Simulation summary

When MoV<sub>2</sub>Si (Ama2) is calculated with PET-MAD-S 1.6 (machine-learned potential), the lowest optical phonon at the zone centre (negative if imaginary) is 188.7 cm⁻¹.
When a (100)-oriented PtKRbTe<sub>2</sub> surface (Imm2) (10.0 Å thick layer) is calculated with vdW-DF2 (remark: doubtful: it includes the strain energy of another functional's geometry), the surface energy is 0.6 J/m².
When a (110)-oriented TiRb<sub>2</sub>Br<sub>4</sub>I<sub>2</sub> surface (C2/m) (12.4 Å thick layer) is calculated with HSE06, the computed smallest direct gap is 2.425 eV.
When a neutral vacancy on the N sublattice (site 5 of 5) in Zr<sub>3</sub>Hf<sub>3</sub>CN<sub>5</sub> (P3m1) (36 atoms per supercell, pure elements as reference) is calculated with r²SCAN+SOC, the defect formation energy is 3.4 eV.
We ran r2SCAN on a (110)-oriented ordered Ta<sub>0.375</sub>Nb<sub>0.625</sub> surface (P4/mmm) (6.9 Å thick layer) and found that its surface energy is 2.3 J/m².
We ran SevenNet-0 (machine-learned potential) on a (001)-oriented Pt<sub>6</sub>MnTi<sub>5</sub> surface (Immm) (17.6 Å thick layer) and found that its surface energy is 1.4 J/m².
We ran PBEsol on the (11-20) surface of SrNiTeO6 (P312) (10.0 Å film) (remark: doubtful: the cells may be in different spin or electronic states, so their differences needn't come from the stated change) and found that its electron affinity is 5.9 eV.
When a neutral Te self-interstitial in ordered W<sub>0.5</sub>Mo<sub>0.5</sub>STe (P-3m1) (48 atoms per supercell, pure elements as reference) is calculated with rVV10, the defect formation energy is 2.8 eV.